| crystal | case | functional | remark | result |
|---|---|---|---|---|
| pristine Mo(110) | H2 adsorbed on a full inhibitor layer of aniline (bound by aniline → C6H6N* + ½ H2; 2.6 per nm²), 10 Pa gas pressure, 1.54 nm² cell | transition-state theory on r2SCAN+rVV10 | this method missed its lab check on layers' densities and losses | log10(equilibrium coverage) of the molecularly adsorbed species at 250 °C, as a fraction of sites and with reactions neglected -7.3 |
| pristine W(110) | Mo(CO)6 adsorbed on a full inhibitor layer of methanesulfonic acid (bound by MeSO3H → CH3SO3* + ½ H2; 6.1 per nm²), less one molecule per cell,, 10 Pa gas pressure, 1.48 nm² cell | transition-state theory on rev-vdW-DF2//r2SCAN+rVV10 | not checked against measurements; the reference layer relaxed to a lower form; with estimated vibrations | log10(equilibrium coverage) of the molecularly adsorbed species at 250 °C, as a fraction of sites and with reactions neglected -10.3 |
| m-ZrO2(-111) hydroxylated with 4.5 bridging OH nm⁻² | tetrakis(dimethylamido)hafnium adsorbed on a full inhibitor layer of aniline (bound by aniline + OH* → C6H6N* + H2O; 2.3 per nm²), less one molecule per cell,, 10 Pa gas pressure, 1.33 nm² cell | transition-state theory on rev-vdW-DF2//r2SCAN+rVV10 | not checked against measurements; with estimated vibrations | log10(equilibrium coverage) of the molecularly adsorbed species at 250 °C, as a fraction of sites and with reactions neglected -7.4 |
| pristine Cu(111) | pentakis(dimethylamido)tantalum adsorbed on a full inhibitor layer of acetylacetone (enol) (bound by Hacac → C5H7O2* + ½ H2; 2.7 per nm²), 10 Pa gas pressure, 1.48 nm² cell | transition-state theory on rev-vdW-DF2//r2SCAN+rVV10 | not checked against measurements; with estimated vibrations | log10(equilibrium coverage) of the molecularly adsorbed species at 250 °C, as a fraction of sites and with reactions neglected -11.1 |
| methylated a-SiO2 slab modeling SiOCH, bearing 2.8 Si-CH3 groups and 1.4 OH groups per nm² | AsH3 adsorbed, 10 Pa gas pressure, 1.45 nm² cell | transition-state theory on HSE06-D3(BJ)//r2SCAN+rVV10 | not checked against measurements; one patch of a glass that a learned potential made; the slab may have a lower form | log10(equilibrium coverage) of the molecularly adsorbed species at 250 °C, as a fraction of sites and with reactions neglected -6.2 |
| pristine Ru(0001) | tetrakis(ethylmethylamido)hafnium adsorbed, 10 Pa gas pressure, 1.01 nm² cell | transition-state theory on optB88-vdW//r2SCAN+rVV10 | not checked against measurements; crowded by its periodic images | log10(equilibrium coverage) of the molecularly adsorbed species at 250 °C, as a fraction of sites and with reactions neglected 0.0 |
| amorphous TiO2 with 4.1 OH per 100 Å² of surface | bis(ethylcyclopentadienyl)ruthenium adsorbed on a full inhibitor layer of bis(dimethylamino)dimethylsilane (bound by SiMe2(NMe2)2 + H* → SiC4H12N* + C2H7N; 2.0 per nm²), 10 Pa gas pressure, 1.46 nm² cell | transition-state theory on rev-vdW-DF2//r2SCAN+rVV10 | not checked against measurements; one patch of a glass that a learned potential made; with estimated vibrations | log10(equilibrium coverage) of the molecularly adsorbed species at 250 °C, as a fraction of sites and with reactions neglected -8.4 |
| amorphous Si3N4 with 4.3 NH2 and 4.3 NH per 100 Å² of surface | tetraisopropoxohafnium adsorbed on a full inhibitor layer of acetic acid (bound by AcOH + NH2* → C2H3O2* + NH3; 4.3 per nm²), less one molecule per cell,, 10 Pa gas pressure, 1.16 nm² cell | transition-state theory on ωB97M-V//r2SCAN+rVV10 | not checked against measurements; crowded by its periodic images; one patch of a glass that a learned potential made; the slab has a lower form; with estimated vibrations | log10(equilibrium coverage) of the molecularly adsorbed species at 250 °C, as a fraction of sites and with reactions neglected -4.9 |
| amorphous Al2O3 with 7.2 OH per 100 Å² of surface | bis(cyclopentadienyl)ruthenium adsorbed, 10 Pa gas pressure, 1.11 nm² cell | transition-state theory on ωB97M-V//r2SCAN+rVV10 | not checked against measurements; one patch of a glass that a learned potential made; the slab has a lower form | log10(equilibrium coverage) of the molecularly adsorbed species at 250 °C, as a fraction of sites and with reactions neglected -4.0 |
| bare TiN(100) | MoOCl4 adsorbed on a full inhibitor layer of butanethiol (bound by BuSH → C4H9S* + ½ H2; 5.6 per nm²), 1.78 nm² cell, gas at 10 Pa | transition-state theory on optB88-vdW//r2SCAN+rVV10 | not checked against measurements; its electronic state is in doubt; the adsorbed precursor is ionized, so this holds only at about one per cell; the reference layer relaxed to a lower form; with estimated vibrations | log10(equilibrium coverage) of the molecularly adsorbed species at 400 °C, as a fraction of sites and with reactions neglected -4.6 |
| amorphous HfO2 with 6.7 OH per 100 Å² of surface | HfCl4 adsorbed on a full inhibitor layer of CF3COOH (bound by CF3COOH + OH* → C2O2F3* + H2O; 4.2 per nm²), less one molecule per cell,, 10 Pa gas pressure, 1.19 nm² cell | transition-state theory on rev-vdW-DF2//r2SCAN+rVV10 | not checked against measurements; one patch of a glass that a learned potential made; with estimated vibrations | log10(equilibrium coverage) of the molecularly adsorbed species at 250 °C, as a fraction of sites and with reactions neglected -9.2 |
| Cu2O(100) with 5.6 bridging OH/nm² (model of native copper oxide) | tetrakis(dimethylamido)hafnium adsorbed on a full inhibitor layer of ethanol (bound by EtOH + OH* → C2H5O* + H2O; 5.6 per nm²), less one molecule per cell,, 10 Pa gas pressure, 1.43 nm² cell | transition-state theory on optB88-vdW//r2SCAN+rVV10 | not checked against measurements; with estimated vibrations | log10(equilibrium coverage) of the molecularly adsorbed species at 250 °C, as a fraction of sites and with reactions neglected -7.8 |
| bare cubic TaN(100), distorted | MoO2Cl2 adsorbed, 10 Pa gas pressure, 1.54 nm² cell | transition-state theory on r2SCAN+rVV10 | not checked against measurements; the ideal slab's distortion is peculiar to this cell | log10(equilibrium coverage) of the molecularly adsorbed species at 250 °C, as a fraction of sites and with reactions neglected 0.0 |